| formula | space group | theory | result |
|---|---|---|---|
| Al2ZnSc | Ama2 | r²SCAN | resistivity–mean free path product along the worst axis 17.3 ×10⁻¹⁶ Ω m² |
| Pt4HfScGe2 | Amm2 | r²SCAN | ε_2 at 0.5 eV excluding the intraband (Drude) term 26; ε_2 at 0.75 eV excluding the intraband (Drude) term 16; ε_2 at 1 eV excluding the intraband (Drude) term 16; ε_2 at 1.25 eV excluding the intraband (Drude) term 14; ε_2 at 1.5 eV excluding the intraband (Drude) term 15; ε_2 at 2 eV excluding the intraband (Drude) term 20 |
| Mg2HfIn | P4/mmm | r²SCAN | V_zz at the Mg nucleus 1.52 ×10²¹ V/m²; η_Q(Mg) 0.51; abs(C_Q) for Mg 7.31 MHz; frequency of the uppermost Mg NQR line 2.10 MHz; V_zz at the Hf nucleus 3.00 ×10²¹ V/m²; η_Q(Hf) 0.00 |
| AlNi6Ge | P4/mmm | r²SCAN | formation energy from the elements -0.34 eV atom⁻¹ |
| zirconyl fluoride | Pnna | r2SCAN shifted to the HSE06 gap | static refractive index n(0) 1.59; electronic dielectric constant 2.52; n at 589 nm 1.61; birefringence Δn at long wavelengths 0.160; optical birefringence at 589 nm 0.176; reciprocal dispersive power 45 |
| TiCu3LiSe4 | P-43m | r²SCAN | V_zz at the Se nucleus -7.70 ×10²¹ V/m²; η_Q(Se) 0.00 |
| Sc3BrCl7 | Cm | r2SCAN+rVV10 | J_s 0.042 T; spin polarisation P(E_F) 100 % |
| HTB-iron(III) fluoride | - | r2SCAN+U shifted to the HSE06 gap | energy at which direct absorption first reaches 1 per micrometre 5.10 eV; calculated onset–gap separation (E_onset − E_gap) 0.07 eV; energy at which direct absorption first reaches 10 per micrometre 5.53 eV; absorption coefficient at 589 nm from direct transitions 0.00 per μm; theoretical maximum power conversion efficiency of a 0.5 μm thick solar cell from direct absorption 0.0 % |
| BaNiScS3 | P-1 | r²SCAN | average net Bader charge per Ba atom 1.46 e; average net Bader charge per Ni atom 0.42 e; average net Bader charge per Sc atom 1.86 e; average net Bader charge per S atom -1.25 e |
| Sn2NbTi5 | I4/mmm | r²SCAN | volume per atom 18.0 A^3/atom |
| ThMgZn | P-62m | r²SCAN | formation energy from the elements -0.19 eV atom⁻¹ |
| CoLa2P | Amm2 | r²SCAN | m(Co) 1.48 μB |
| C12H19NNiSi | P-1 | r2SCAN+rVV10 | shear modulus μ 5.8 GPa; elastic modulus (E) 14.8 GPa; Poisson ratio 0.27; ρ_calc 1.41 g/cm3; modulus of hydrostatic compression 10.8 GPa; universal elastic anisotropy (A_U) 1.2 |
| InCu2O4 | I4_1/a | r²SCAN | ab-plane effective electron mass 1.5 mₑ; electron mass parallel to the c-axis 1.2 mₑ |
| Ba2P6O17 | P21 | r²SCAN | bulk modulus B 33 GPa |
| Ga8Cu2Ni | C2/m | r²SCAN | resistivity–mean free path product along the worst axis 12.1 ×10⁻¹⁶ Ω m² |
| ordered Rb2KSb0.5As0.5 | P-6m2 | r2SCAN+rVV10 | Sb 5p PDOS per atom integrated over occupied states 4.8; centre of gravity of the occupied Sb 5p states with respect to the top of the valence band -0.43 eV; As 4s PDOS per atom integrated over occupied states 1.8; centre of gravity of the occupied As 4s states with respect to the top of the valence band -8.41 eV; As 4p PDOS per atom integrated over occupied states 4.7; centre of gravity of the occupied As 4p states with respect to the top of the valence band -0.30 eV |
| C13H10BrN3O | P-1 | HSE06 | calculated energy band gap 4.12 eV |
| yttrium orthoaluminate | Cmcm | r²SCAN | average net Bader charge per Y atom 2.30 e; average net Bader charge per Al atom 2.55 e; average net Bader charge per O atom -1.62 e |
| Mn5MoW2B2 | P4/mbm | r²SCAN | formation energy from the elements -0.06 eV atom⁻¹ |
| Pt6Sr2GeP | Pmmn | r²SCAN | ε_2 at 0.5 eV excluding the intraband (Drude) term 86; ε_2 at 0.75 eV excluding the intraband (Drude) term 59; ε_2 at 1 eV excluding the intraband (Drude) term 30; ε_2 at 1.25 eV excluding the intraband (Drude) term 20; ε_2 at 1.5 eV excluding the intraband (Drude) term 16; ε_2 at 2 eV excluding the intraband (Drude) term 15 |
| Cr4W2V3 | P-3m1 | r²SCAN | bare plasma frequency ω_pl 5.63 eV; RMS Fermi velocity 5.66 ×10⁵ m/s; ρ·λ 9.25 ×10⁻¹⁶ Ω m²; lowest free-carrier plasma energy 5.30 eV; ω_p,max 5.78 eV; product of resistivity and electron mean free path along the most favourable axis 8.75 ×10⁻¹⁶ Ω m² |
| Ga2IrRhBa | I-4m2 | r²SCAN | reflectance at 450 nm 49 %; reflectance at 550 nm 50 %; reflectance at 633 nm 52 %; reflectance at 650 nm 52 % |
| In7IrVO8 | F-43m | r2SCAN shifted to the HSE06 gap | absorption coefficient at 589 nm from direct transitions 0.019 per μm; theoretical maximum power conversion efficiency of a 0.5 μm thick solar cell from direct absorption 7.2 % |
| GeAsP | P1 | r2SCAN+rVV10 | hull distance 97 meV atom⁻¹; cohesive energy (E_coh) 3.50 eV atom⁻¹; ρ_calc 4.43 g/cm3 |
| Ga2CuRh4Mg | P4/mmm | r²SCAN | hyperbolic bandwidth 0.00 eV; absorptive part ε_2 of the interband dielectric function averaged from 800 to 2500 nm 28 |
| PtMg4Sr | Pmma | r²SCAN | mean Sr Bader volume 23.3 Å³; mean Mg Bader volume 16.9 Å³; mean Pt Bader volume 57.8 Å³ |
| La8As3PTe4 | R-3m | r2SCAN+rVV10 | ε_2 at 0.5 eV excluding the intraband (Drude) term 7.5; ε_2 at 0.75 eV excluding the intraband (Drude) term 12; ε_2 at 1 eV excluding the intraband (Drude) term 4.7; ε_2 at 1.25 eV excluding the intraband (Drude) term 2.0; ε_2 at 1.5 eV excluding the intraband (Drude) term 1.1; ε_2 at 2 eV excluding the intraband (Drude) term 1.6 |
| Zr2MoRu5B2 | P4/mbm | r²SCAN | ε_1 at 633 nm 14; absorptive part ε_2 of the complex permittivity for 633 nm light 35 |
| C12H24N6O6S4 | P-1 | r2SCAN+SOC | valence-band spin splitting 0.00 meV; valence-band spin-splitting coefficient α 0.00 eV Å; conduction-band spin splitting Δ_c 0.00 meV; spin-splitting parameter α of the conduction band 0.00 eV Å |
| In9Sr5 | R-3m | r²SCAN | average net Bader charge per Sr atom 1.30 e; average net Bader charge per In atom -0.72 e |
| ordered Mg2PtGa0.5Al0.5 | P-6m2 | r²SCAN | ε_2 at 3 eV excluding the intraband (Drude) term 11; ε_2 at 5 eV excluding the intraband (Drude) term 6.4 |